Simulation summary

According to r2SCAN molecular dynamics, the recoil ejection of SiCl from the surface of Cl-modified Si(100) (3.4 Cl atoms/nm² added to the clean p(2×2) buckled-dimer surface) (kick along the outward normal to the group SiCl as a whole, which has 3 Si-Si bonds to the surface and whose Si lies 1.94 Å below the highest atom, 1.18 nm² cell at 0 K) (remark: not checked against measurements) has an estimated outward kinetic energy of the ejected SiCl after a recoil of 9.252 eV of 0.40 eV.